Calculated properties

compound	symmetry	functional	magnetization M [μB/atom]
BaMnP	P4/nmm	MS2	0.55